DFT results

1. ordered AlP0.25As0.75 (Pmm2, No. 25), +2% biaxial strain parallel to (001): PBEsol strain-induced change in total energy 5.863 meV atom⁻¹, half-trace of the in-plane stress tensor (compression negative) 2.093 GPa
2. silver perrhenate (I41/a, No. 88), (100) biaxial strain, ε_∥ = +3.6%, ε_⊥ = 0: WC strain-induced change in total energy 11.59 meV atom⁻¹, half-trace of the in-plane stress tensor (compression negative) 3.351 GPa
3. indium gallium phosphide InGa5P6 (P3m1, No. 156), strained +5.4% in shear between [1-100] and [11-20]: PET-OMat-S (machine-learned potential) strain-induced change in total energy 8.533 meV atom⁻¹, shear stress τ 2.365 GPa
4. cubic lanthanum aluminate, strained +3.38% in shear between [001] and [110]: PBE strain-induced change in total energy 5.943 meV atom⁻¹, shear stress τ 5.104 GPa
5. cesium tungsten chloride CsW3Cl9 (P-3, No. 147), (0001) biaxial strain, ε_∥ = +1.6%, ε_⊥ = 0: r2SCAN strain-induced change in total energy 0.460 meV atom⁻¹, half-trace of the in-plane stress tensor (compression negative) 0.378 GPa
6. Cs2LiIrC6N6 (Fm-3m, No. 225), +2.4% biaxial strain parallel to (001): MACE-MPA-0 (machine-learned potential) strain-induced change in total energy 4.248 meV atom⁻¹, half-trace of the in-plane stress tensor (compression negative) 1.210 GPa
7. magnesium aluminate (R3m, No. 160), -0.5% biaxial strain parallel to (0001): PET-MAD-S 1.6 (machine-learned potential) strain-induced change in total energy 0.659 meV atom⁻¹, half-trace of the in-plane stress tensor (compression negative) -2.264 GPa
8. tungsten disulfide, 2D slab, ε_biax = +1% in plane: SevenNet-0+D3(BJ) (machine-learned potential) strain-induced change in total energy 3.108 meV atom⁻¹, mean normal membrane stress (tension positive) 1.694 N/m
9. Sc2Ge2Te5 (P-3m1, No. 164), (0001) biaxial strain, ε_∥ = +2.4%, ε_⊥ = 0: LDA strain-induced change in total energy 10.17 meV atom⁻¹, half-trace of the in-plane stress tensor (compression negative) 2.367 GPa
10. gallium telluride Ga7Te10 (R32, No. 155), uniaxially strained by +2.4% along [1-100], zero transverse strain: MACE-MPA-0 (machine-learned potential) strain-induced change in total energy 1.976 meV atom⁻¹, uniaxial stress (tension positive) 0.761 GPa
11. thortveitite-type magnesium pyroarsenate, +1% biaxial strain parallel to (001): SevenNet-0 (machine-learned potential) strain-induced change in total energy 1.014 meV atom⁻¹, half-trace of the in-plane stress tensor (compression negative) 1.302 GPa
12. InAl5N5Sb (P3m1, No. 156), -1% biaxial strain parallel to (0001): MACE-MPA-0 (machine-learned potential) strain-induced change in total energy 1.990 meV atom⁻¹, half-trace of the in-plane stress tensor (compression negative) -2.401 GPa